DFT results

## Na3Cl2I (P-3m1)
PBEsol results
remark: doubtful: it includes the strain energy of another functional's geometry
energy of formation: -1.7 eV per atom

## Y2O3 (Pbcn)
r²SCAN results
energy of formation: -3.8 eV per atom
observed: Y2O3 (C): formation enthalpy -1905.3 kJ/mol (298 K)

## boron arsenide (Fmm2), isolated sheet, 1 layer
r²SCAN results
remark: doubtful: it includes the strain energy of another functional's geometry
energy of formation: 0.3 eV per atom

## CoNiAl2 (I4/mmm)
PBE results
energy of formation: -0.6 eV per atom